[HSE12s] Ca6InGaO2 [Fm-3m] (remark: doubtful: the cell and its end members may not have kept one structure): energy relative to the composition-weighted average of Ca3InO and Ca3GaO in their Pm-3m forms = 2.359 meV per atom